At the LAK on r2SCAN geometries level, an In atom (bonded to 5 O; 3.20 Å from the defect) at an O vacancy (charge 0; the missing O was bonded to 2 Ga and 1 Zn; nearest metals In at 2.1 Å, Zn at 2.1 Å, Ga at 2.2 Å, Ga at 2.9 Å and In at 3.2 Å) in amorphous InGaZnO4 (a-InGaZnO4) (remark: such values missed their lab check, which had only other elements; a learned potential made the glass) shows an indium-115 quadrupolar coupling C_Q of 153 MHz.